crystal  space group  theory  result
LaPdIn2  Cmcm  r²SCAN  mean Bader charge (La) 1.42 e; mean Bader charge (Pd) -1.10 e; mean Bader charge (In) -0.16 e
sodium ferrate(V)  P2/c  r2SCAN+U  mean Bader charge (Na) 0.86 e; mean Bader charge (Fe) 1.96 e; mean Bader charge (O) -1.14 e
Cu5GaGe  Cmcm  r²SCAN  mean Bader charge (Cu) -0.03 e; mean Bader charge (Ga) 0.28 e; mean Bader charge (Ge) -0.11 e
Hf3CoC  Cmcm  r²SCAN  mean Bader charge (Hf) 1.41 e; mean Bader charge (Co) -2.00 e; mean Bader charge (C) -2.23 e
LaAg2Al4  Cmmm  r²SCAN  mean Bader charge (La) 1.52 e; mean Bader charge (Ag) -1.70 e; mean Bader charge (Al) 0.47 e
ZnGa12Al6  R-3  r²SCAN  mean Bader charge (Zn) -0.27 e; mean Bader charge (Ga) -0.31 e; mean Bader charge (Al) 0.67 e
Na2CrIr2S6  C2/m  r²SCAN  mean Bader charge (Na) 0.86 e; mean Bader charge (Cr) 1.39 e; mean Bader charge (Ir) 0.66 e; mean Bader charge (S) -0.74 e
lead hexafluorozirconate  Fm-3m  r²SCAN  mean Bader charge (Pb) 1.70 e; mean Bader charge (Zr) 2.90 e; mean Bader charge (F) -0.77 e